First-principles data

With DFT-r2SCAN, we obtain for AlInB4N6 (Cm) (remark: doubtful: it includes the strain energy of another functional's geometry) an energy of mixing from InAl5N6 and InB5N6 in the Cm structure of 173.4 meV/atom.
Calculations on neutral interstitial carbon in AlGaNi8Y2 (Cmmm) (36-atom supercell, elemental reference states) with SevenNet-0 (machine-learned potential) yield a defect formation energy of 0.98 eV.
With DFT-PBEsol, we obtain for a (100)-oriented GaIn2NSb2 surface (I-4m2) (d_slab = 6.1 Å) a density of states within about 0.2 eV of the Fermi level of 0.207 states/eV per atom.
Calculations on a 2D sheet of PtSn3Se8 (C2/m) (thickness of 2 layers) with HSE06@PBE yield an electron affinity of 4.86 eV.
With DFT-PBEsol, we obtain for a silicon atom occupying an arsenic lattice site (site 2 of 3) in Al5InAs6 (P-3m1) (sublattice concentration 1/18) a density of states within about 0.4 eV of the Fermi level of 0.330 states/eV per atom.
With DFT-r2SCAN, we obtain for MgHg3Zn4S8 (R3m) a volume of 22.2 Å³/atom.
With DFT (LDA), we obtain for a sheet of CdCl2-type NiCl2 (R-3m) (1 layer) a cleavage energy of 0.15 J/m2.
With DFT (LDA), we obtain for a (001)-oriented Au2Pd surface (I4/mmm) (d_slab = 17.8 Å) a density of states within about 0.2 eV of the Fermi level of 0.408 states/eV per atom.